| Formula | Symmetry | Theory | Result |
|---|---|---|---|
| Rh3Ni3Cr2 | Pmmm | r2SCAN + spin-orbit coupling | m_orb(Cr) for M ∥ c -0.004 Bohr magnetons; orbital moment μL of Cr for b-axis magnetisation 0.003 Bohr magnetons |
| IrCoSr2 | R3m | r2SCAN + spin-orbit coupling | m_orb(Ir) for M ∥ c 0.011 Bohr magnetons; iridium orbital moment m_orb for S ∥ a 0.106 Bohr magnetons |